DFT results

Crystal; Space group; System; Theory; Remark; Result
WTiMo2S8; P3m1; neutral W-on-Mo antisite (site 2 of 2), 36-atom cell; r2SCAN+D3(BJ); -; "mean outward relaxation of the nearest neighbours around the defect -0.004 Å; maximum host-atom displacement Δr_max 0.006 Å"
Cr2In4Se7S; Cm, monoclinic; -; HSE06; doubtful: it includes the strain energy of another functional's geometry; E_f -0.65 eV atom⁻¹